Computed values

rhombohedral Ca$_2$PtSi (R3m), Al$_{Pt}$, 1 in 7 by BEEF-vdW → density of electronic states g(E) within roughly 0.4 eV on either side of the Fermi level 0.658 states/eV per atom